At the DD-PBE0 on r²SCAN geometries level, an extra Ru atom in amorphous HfSiO4 (charge +3, Fermi level at mid-gap, mean over cells' lowest sites) (remark: not checked against measurements; a learned potential made the glass) shows a solution energy relative to a free Ru atom of -2.31 eV.
According to DFT-r2SCAN, interstitial Cl in TaN (space group P-62m) (most stable site, Cl takes a site of N and pushes that atom out, Cl next to 5 Ta and 3 N, host N displaced off the lattice sites, Cl taken from HCl with release of H2) (remark: not checked against measurements; the small cell strains the interstitial, raising its energy) has a solution energy without ZPE correction of 7.61 eV and a ZPE-corrected solution energy of 7.64 eV.
According to RPBE on rescaled r²SCAN geometries, N bound to the Al vacancy in nickel monoaluminide (space group No. 221) (N next to 2 Ni and 3 Al, one Ni atom moved from its own site to a site of Al, including the vacancy's formation, N taken from NH3 with release of H2, removed Al referred to the pure element) (remark: not checked against measurements) has a solution energy without ZPE correction of 3.66 eV and a solution energy including r2SCAN zero-point energy of 3.26 eV.
At the PBEsol on rescaled r²SCAN geometries level, interstitial B in RhAl (space group Pm-3m) (most stable site, B next to 2 Rh and 4 Al, B taken from B2H6 with release of H2) (remark: not checked against measurements) shows a solution energy without ZPE correction of 3.93 eV and a solution energy including r2SCAN zero-point energy of 3.62 eV.
At the PBE0-D3(BJ) on r²SCAN+rVV10 geometries level, one CO molecule in vitreous Si4O5N2 (at one cell's lowest site, centred 3.12 Å from the nearest atom of the undisturbed glass, closest contact O to O 2.99 Å) (remark: not checked against measurements; a learned potential made the glass; for the intact gas, which may also react with the glass) shows a dissolution energy (referenced to the free gas, negative if favorable) of -0.33 eV.
At the RPBE on rescaled r²SCAN geometries level, H bound to the V vacancy in vanadium carbide (space group No. 225) (H next to 5 V, host C displaced off the lattice sites, including the vacancy's formation, H taken from H2 gas, removed V referred to the pure element) (remark: not checked against measurements; run without spin, though r2SCAN would give the crystal moments) shows a solution energy without ZPE correction of 3.46 eV and a solution energy including r2SCAN zero-point energy of 3.47 eV.
At the RPBE on r²SCAN geometries level, Ga incorporated on the Si sublattice (Ga(Si)) in titanium disilicide (space group No. 70) (rich limits set by the pure elements or spontaneous vacancies, ignoring other compounds) (remark: not checked against measurements) shows a dissolution energy of Ga from bulk Ga (Ti-rich) of -0.25 eV and a dissolution energy of Ga from bulk Ga (Si-rich) of 0.52 eV.
At the r²SCAN+rVV10 on rescaled r²SCAN geometries level, B bound to the Al vacancy in titanium aluminide (space group No. 123) (B next to 8 Ti and 4 Al, including the vacancy's formation, B taken from B2H6 with release of H2, removed Al referred to the pure element) (remark: not checked against measurements; run without spin, though r2SCAN would give the crystal moments) shows a solution energy without ZPE correction of 1.79 eV and a solution energy including r2SCAN zero-point energy of 1.38 eV.
At the rev-vdW-DF2 on r²SCAN+rVV10 geometries level, one H2O molecule in amorphous SiCN:H dielectric whose H atomic fraction is 39% (represented by Si36N22C28H54) (at one cell's lowest site, centred 2.17 Å from the nearest atom of the undisturbed glass, closest contact H to N 1.88 Å) (remark: not checked against measurements; the glass is a bond-switching model; for the intact gas, which may also react with the glass) shows a dissolution energy (referenced to the free gas, negative if favorable) of -0.70 eV.
At the r²SCAN on r²SCAN+rVV10 geometries level, one H2O molecule in vitreous Y2O3 (at one cell's lowest site, centred 2.11 Å from the nearest atom of the undisturbed glass, closest contact H to O 1.58 Å) (remark: not checked against measurements; a learned potential made the glass; bonds of the glass change; for the intact gas, which may also react with the glass) shows a dissolution energy (referenced to the free gas, negative if favorable) of -0.38 eV.
At the PBEsol on rescaled r²SCAN geometries level, O in an interstitial position (O(i)) in titanium nitride (space group No. 225) (most stable site, O next to 4 Ti and 4 N, O taken from H2O with release of H2) (remark: not checked against measurements) shows a solution energy without ZPE correction of 4.86 eV and a solution energy including r2SCAN zero-point energy of 4.69 eV.
According to HSE06 on r²SCAN geometries, an interstitial Al atom in amorphous hydrogenated silicon nitride, a-SiN:H, containing 20 at.% H (charge 0, mean over cells' lowest sites) (remark: not checked against measurements; the glass is a bond-switching model; an electronic state is unsure; charge or spin leaves the guest in some cells; the guest binds to a flaw of the glass in some cells) has a solution energy relative to a free Al atom of -3.06 eV.
At the PBEsol on r²SCAN geometries level, aluminum interstitial in amorphous LaAlO3 (charge +1, Fermi level at mid-gap, mean over cells' lowest sites) (remark: not checked against measurements; a learned potential made the glass) shows a solution energy with bulk aluminum as the reference state of -0.36 eV and a solution energy relative to a free Al atom of -4.16 eV.
At the r²SCAN on r²SCAN+rVV10 geometries level, one HF molecule in BPSG with an atomic ratio B:P:Si = 3:2:14 (modeled as Si28B6P4O75) (at one cell's lowest site, centred 2.52 Å from the nearest atom of the undisturbed glass, closest contact H to O 1.61 Å) (remark: not checked against measurements; the glass is a bond-switching model; for the intact gas, which may also react with the glass) shows a dissolution energy (referenced to the free gas, negative if favorable) of -0.59 eV.
According to RPBE on r²SCAN geometries, Zn incorporated on the N sublattice (Zn(N)) in hafnium nitride (space group No. 225) (remark: not checked against measurements) has a Zn impurity formation energy, referenced to bulk Zn and N2 of 6.12 eV.
At the DFT-r2SCAN level, Zr incorporated on the Cu sublattice (Zr(Cu)) in copper dialuminide (space group No. 140) (remark: not checked against measurements) shows a defect formation energy of dissolved Zr, chemical potentials fixed by bulk Zr and bulk Cu of 1.90 eV.
According to DFT-r2SCAN, W at a substitutional site (W(Os)) in osmium (space group No. 194) (remark: not checked against measurements) has an impurity formation energy of W with μ_W = E_bulk(W) of -0.31 eV.
According to DFT-r2SCAN, an extra Ru atom in amorphous LaAlO3 (charge 0, mean over cells' lowest sites) (remark: not checked against measurements; a learned potential made the glass) has a solution energy with bulk ruthenium as the reference state of 3.48 eV and a solution energy relative to a free Ru atom of -2.79 eV.
At the RPBE on r²SCAN geometries level, Al in an interstitial position (Al(i)) in tungsten disilicide (space group No. 139) (remark: not checked against measurements; may not be converged with the cell's size; it pushes an atom of Si off its site) shows an impurity formation energy of Al with μ_Al = E_bulk(Al) of 5.67 eV.
At the rev-vdW-DF2 on r²SCAN+rVV10 geometries level, one Ne atom in threefold-coordinated (sp²) amorphous BN (at one cell's lowest site, centred 2.86 Å from the nearest atom of the undisturbed glass, closest contact Ne to N 2.90 Å) (remark: not checked against measurements; the glass is a bond-switching model) shows a dissolution energy (referenced to the free gas, negative if favorable) of -0.05 eV.
According to PBEsol on rescaled r²SCAN geometries, O trapped at a vacancy of C in TaC (space group Fm-3m) (O next to 6 Ta, including the vacancy's formation, O taken from O2 gas, removed C referred to the pure element) (remark: not checked against measurements) has a solution energy without ZPE correction of -2.33 eV and a solution energy including r2SCAN zero-point energy of -2.32 eV.
According to DFT-r2SCAN, Li on Al's site in TiAlN2 (space group I41/amd) (an ordered alloy) (remark: not checked against measurements) has a defect formation energy of dissolved Li, chemical potentials fixed by bulk Li and bulk Al of -0.50 eV.
According to r²SCAN on r²SCAN+rVV10 geometries, one Xe atom in amorphous SiOCN with 11% H (modelled as Si40O40N18C10H14) (at one cell's lowest site, centred 2.91 Å from the nearest atom of the undisturbed glass, closest contact Xe to H 2.91 Å) (remark: not checked against measurements; the glass is a bond-switching model) has a dissolution energy (referenced to the free gas, negative if favorable) of -0.03 eV.
At the r²SCAN+rVV10 on r²SCAN geometries level, molybdenum interstitial in amorphous TiO2 (charge +4, Fermi level at mid-gap, mean over cells' lowest sites) (remark: not checked against measurements; a learned potential made the glass; charge or spin leaves the guest in some cells) shows a solution energy with bulk molybdenum as the reference state of -3.99 eV and a solution energy relative to a free Mo atom of -9.98 eV.
At the PBEsol on r²SCAN geometries level, an extra germanium atom in fluorosilicate glass (SiOF) with F content of 7% (charge 0, mean over cells' lowest sites) (remark: not checked against measurements; the glass is a bond-switching model) shows a solution energy with bulk germanium as the reference state of 2.89 eV and a solution energy relative to a free Ge atom of -1.26 eV.
At the DFT-r2SCAN level, molybdenum interstitial in amorphous W4N (relaxed from the largest voids, mean over sites) (remark: not checked against measurements; a learned potential made the glass) shows a solution energy with bulk molybdenum as the reference state of 0.91 eV.
At the r²SCAN+rVV10 on rescaled r²SCAN geometries level, B bound to the Ti vacancy in AlTi2C (space group No. 194) (B next to 3 C, including the vacancy's formation, B taken from α-rhombohedral B, removed Ti referred to the pure element) (remark: not checked against measurements) shows a solution energy without ZPE correction of 4.05 eV.
At the r²SCAN+rVV10 level, one H2 molecule in SiOₓ (amorphous, x = 1.75, cell formula Si40O70) (at one cell's lowest site, centred 3.14 Å from the nearest atom of the undisturbed glass, closest contact H to O 2.94 Å) (remark: not checked against measurements; the glass is a bond-switching model) shows a dissolution energy (referenced to the free gas, negative if favorable) of -0.14 eV and a zero-point vibrational energy (ZPVE) correction to the solution energy of 0.05 eV.
At the DFT-r2SCAN level, Ti incorporated on the W sublattice (Ti(W)) in ditungsten carbide (space group No. 162) (rich limits set by the pure elements or spontaneous vacancies, ignoring other compounds) (remark: not checked against measurements) shows a dissolution energy of Ti from bulk Ti (W-rich) of -2.04 eV and a dissolution energy of Ti from bulk Ti (C-rich) of -2.09 eV.
According to DD-PBE0 on r²SCAN geometries, one extra Al atom in phosphosilicate glass whose P:Si atomic ratio is 1:8 (charge +2, Fermi level at mid-gap, mean over cells' lowest sites) (remark: not checked against measurements; the glass is a bond-switching model; charge or spin leaves the guest in some cells; this method may prefer other sites) has a solution energy relative to a free Al atom of -3.59 eV.
According to RPBE on rescaled r²SCAN geometries, N in an interstitial position (N(i)) in vanadium (space group No. 229) (most stable site, N next to 6 V, N taken from N2 gas) (remark: the same calculation in r2SCAN missed its lab check on heats of solution; run without spin, though r2SCAN would give the crystal moments) has a solution energy without ZPE correction of -2.46 eV and a solution energy including r2SCAN zero-point energy of -2.42 eV.
According to r²SCAN+rVV10, one H2O molecule in amorphous SiBCN containing 8 atomic percent hydrogen (modeled as Si28B24N54C8H10) (at one cell's lowest site, centred 1.93 Å from the nearest atom of the undisturbed glass, closest contact H to N 1.58 Å) (remark: not checked against measurements; the glass is a bond-switching model; for the intact gas, which may also react with the glass) has a dissolution energy (referenced to the free gas, negative if favorable) of -1.26 eV and a zero-point vibrational energy (ZPVE) correction to the solution energy of 0.10 eV.